Calculated properties

r2SCAN run on ScAl7N8 (space group Cm), Ir on Al's site, an ordered alloy, on the 2a site with 4 N neighbours at a mean 1.91 Å finished: net atomic charge of Ir from Bader analysis, defect charge state +3 = 1.49 e, net atomic charge of Ir from Bader analysis, defect charge state +2 = 1.34 e, net atomic charge of Ir from Bader analysis, defect charge state +1 = 1.09 e, net atomic charge of Ir from Bader analysis, defect charge state -2 = -0.01 e, net atomic charge of Ir from Bader analysis, defect charge state -3 = -0.53 e, net atomic charge of Ir from Bader analysis, defect charge state -4 = -1.12 e
r2SCAN run on cubic MgZn7Se8 (space group F-43m), Ir_Zn, an ordered alloy, on the 4b site with 4 Se neighbours at a mean 2.47 Å finished: net atomic charge of Ir from Bader analysis, defect charge state +2 = 0.31 e, net atomic charge of Ir from Bader analysis, defect charge state +1 = 0.29 e, net atomic charge of Ir from Bader analysis, defect charge state 0 = 0.26 e, net atomic charge of Ir from Bader analysis, defect charge state -1 = 0.04 e